Compound & Space group & Functional & Electronic density of states near the Fermi level (within about 0.4 eV) [states/eV per atom] \\
\hline
Si3C & P3m1 & GFN1-xTB (tight binding) & 0.113 \\
Ta2WNb3C3N3 & P31m & GGA-PBEsol & 0.353 \\